Calculated properties

| Crystal | System | Method | Remark | Bader charge of the attacked B [e] | Bader charge of the leaving O [e] |
|---|---|---|---|---|---|
| BSG dielectric containing four boron atoms per 15 silicon atoms (represented by Si$_{30}$B$_{8}$O$_{72}$) | reaction B-O + HCl → B-Cl + H-O of one molecule with one B-O bond, bare site, d(B–O) = 1.37 Å at one site picked for a low product energy, attacked B coordination 3 O, leaving O coordination 2 B, ∠ to bond 130° | r²SCAN+rVV10 | the glass is a bond-switching model | 2.44 | -1.63 |